low-density amorphous InGaZnO4 (5.24 g/cm³), O atom (bonded to 2 Ga and 1 Zn; 3.52 Å from the defect) at interstitial H (charge -1; as H on metal; nearest metals In at 1.8 Å, In at 1.9 Å, Zn at 2.6 Å, Ga at 2.8 Å and In at 3.4 Å) | r²SCAN (remark: such values missed their lab check; a learned potential made the glass; usually not the lowest form at this charge; includes a lasting rearrangement of the glass) | ¹⁷O quadrupole coupling constant (C_Q): 5.12 MHz | EFG tensor asymmetry: 0.63
Ga2O3 with an amorphous structure, O atom (bonded to 3 Ga; 3.40 Å from the defect) at an O vacancy (charge +2; the missing O was bonded to 4 Ga; nearest metals Ga at 2.1 Å, Ga at 2.2 Å, Ga at 2.3 Å, Ga at 2.4 Å and Ga at 3.3 Å) | LAK on r2SCAN geometries (remark: such values missed their lab check; a learned potential made the glass) | ¹⁷O quadrupole coupling constant (C_Q): 3.21 MHz
amorphous mixed oxide of indium, gallium and zinc in the atomic proportions 2:1:1, O atom (bonded to 2 In and 1 Ga; 3.40 Å from the defect) at an O vacancy (charge +2; the missing O was bonded to 2 In and 1 Zn; nearest metals In at 2.5 Å, In at 2.5 Å, Zn at 2.6 Å, Ga at 2.7 Å and Ga at 3.4 Å) | HSE06 on r2SCAN geometries (remark: such values missed their lab check; a learned potential made the glass) | ¹⁷O quadrupole coupling constant (C_Q): 5.76 MHz
amorphous mixed oxide of indium, gallium and zinc in the atomic proportions 1:3:6, O atom (neighbours Ga at 1.88 Å (which has 5 O), Zn at 2.00 Å (4 O), In at 2.11 Å (5 O); 2.81 Å from the defect) at interstitial H (charge -1; as H on metal; nearest metals Zn at 1.7 Å, In at 1.9 Å, Zn at 2.8 Å, Zn at 2.9 Å and Zn at 3.2 Å) | r²SCAN (remark: such values missed their lab check; a learned potential made the glass; usually not the lowest form at this charge; the sign means little, as η is near 1) | ¹⁷O quadrupole coupling constant (C_Q): 4.03 MHz | EFG tensor asymmetry: 0.96
amorphous mixed oxide of indium, gallium and zinc in the atomic proportions 1:3:2, O atom (bonded to 1 In, 2 Ga and 1 Zn; 3.57 Å from the defect) at interstitial H (charge -1; as H on metal; nearest metals Zn at 1.6 Å, Ga at 2.2 Å, Zn at 2.7 Å, Ga at 2.9 Å and In at 3.0 Å) | r²SCAN (remark: such values missed their lab check; a learned potential made the glass; usually not the lowest form at this charge) | ¹⁷O quadrupole coupling constant (C_Q): -1.80 MHz | EFG tensor asymmetry: 0.67
amorphous mixed oxide of indium, gallium and zinc in the atomic proportions 5:1:3, O atom (bonded to 3 In and 1 Zn; 2.72 Å from the defect) at an O vacancy holding two H (charge +2; as one H on metal and a hydroxyl; the missing O was bonded to 3 In and 1 Zn; nearest metals In at 2.0 Å, In at 2.5 Å, In at 2.6 Å, Zn at 2.6 Å and In at 3.6 Å) | r²SCAN (remark: such values missed their lab check; a learned potential made the glass) | ¹⁷O quadrupole coupling constant (C_Q): 2.95 MHz | EFG tensor asymmetry: 0.07
amorphous GaZnO_x (Ga/Zn = 2/1), O atom (bonded to 2 Ga and 1 Zn at 1.80 to 1.99 Å), defect-free, quenched sample 2 | r2SCAN with semicore states (remark: such values missed their lab check; a learned potential made the glass) | ¹⁷O quadrupole coupling constant (C_Q): 6.25 MHz
amorphous mixed oxide of indium, gallium and zinc in the atomic proportions 2:2:1, O atom (bonded to 2 In and 1 Ga at 1.83 to 2.13 Å), defect-free, quenched sample 4 | r²SCAN (remark: such values missed their lab check; a learned potential made the glass) | ¹⁷O quadrupole coupling constant (C_Q): 5.85 MHz | EFG tensor asymmetry: 0.39
amorphous mixed oxide of indium, gallium and zinc in the atomic proportions 1:2:1, O atom (bonded to 4 Zn at 1.88 to 2.33 Å), defect-free, quenched sample 3 | r²SCAN (remark: such values missed their lab check; a learned potential made the glass) | ¹⁷O quadrupole coupling constant (C_Q): 2.45 MHz | EFG tensor asymmetry: 0.69
amorphous mixed oxide of indium, gallium and zinc in the atomic proportions 2:3:1, O atom (bonded to 1 In, 1 Ga and 2 Zn; to 1 In, 1 Ga and 1 Zn without the defect; 2.86 Å from the defect) at interstitial H (charge -1; as a hydroxyl; nearest metals Zn at 2.4 Å, In at 2.5 Å, In at 2.5 Å, In at 2.6 Å and In at 2.9 Å) | LAK on r2SCAN geometries (remark: such values missed their lab check; a learned potential made the glass; metals trap two of the electrons, and in HSE06 such forms are almost never as stable as charge +1; includes a lasting rearrangement of the glass) | ¹⁷O quadrupole coupling constant (C_Q): -3.40 MHz
amorphous mixed oxide of indium, gallium and zinc in the atomic proportions 3:2:1, O atom (bonded to 2 In, 1 Ga and 1 Zn at 1.94 to 2.18 Å), defect-free, quenched sample 1 | r²SCAN (remark: such values missed their lab check; a learned potential made the glass) | ¹⁷O quadrupole coupling constant (C_Q): -2.56 MHz | EFG tensor asymmetry: 0.47
amorphous InZnO_x (In/Zn = 2/1), O atom (bonded to 3 In at 2.05 to 2.34 Å), defect-free, quenched sample 1 | r2SCAN with semicore states (remark: such values missed their lab check; a learned potential made the glass) | ¹⁷O quadrupole coupling constant (C_Q): -4.15 MHz
amorphous In-Zn oxide (In:Zn = 1:2), O atom (bonded to 1 In and 3 Zn; 2.75 Å from the defect) at an O vacancy holding two H (charge 0; as two H on metals; the missing O was bonded to 2 In and 2 Zn; nearest metals Zn at 1.9 Å, In at 2.1 Å, In at 2.2 Å, Zn at 3.0 Å and Zn at 3.3 Å) | HSE06 on r2SCAN geometries (remark: such values missed their lab check; a learned potential made the glass) | ¹⁷O quadrupole coupling constant (C_Q): -2.58 MHz
amorphous InGaO_x (In/Ga = 1/1), O atom (bonded to 3 In and 1 Ga; 2.88 Å from the defect) at an O vacancy holding one H (charge +1; as H on metal; the missing O was bonded to 1 In and 2 Ga; nearest metals Ga at 1.8 Å, In at 2.0 Å, Ga at 2.7 Å, Ga at 3.0 Å and In at 3.2 Å) | LAK on r2SCAN geometries (remark: such values missed their lab check; a learned potential made the glass; the sign means little, as η is near 1) | ¹⁷O quadrupole coupling constant (C_Q): -2.30 MHz
amorphous In-Ga-Zn oxide (In:Ga:Zn = 2:1:3), O atom (bonded to 2 In, 1 Ga and 1 Zn; 3.41 Å from the defect) at an O vacancy (charge 0; the missing O was bonded to 2 In and 2 Zn; nearest metals Zn at 1.6 Å, In at 1.7 Å, In at 2.4 Å, Zn at 2.4 Å and Zn at 3.7 Å) | r²SCAN (remark: such values missed their lab check; a learned potential made the glass) | ¹⁷O quadrupole coupling constant (C_Q): -2.38 MHz | EFG tensor asymmetry: 0.87
amorphous mixed oxide of indium, gallium and zinc in the atomic proportions 4:1:1, O atom (bonded to 3 In; 2.73 Å from the defect) at interstitial H (charge -1; as H on metal; nearest metals Zn at 1.7 Å, In at 2.1 Å, Ga at 2.2 Å, In at 3.2 Å and In at 3.7 Å) | LAK on r2SCAN geometries (remark: such values missed their lab check; a learned potential made the glass; usually not the lowest form at this charge; includes a lasting rearrangement of the glass) | ¹⁷O quadrupole coupling constant (C_Q): 5.54 MHz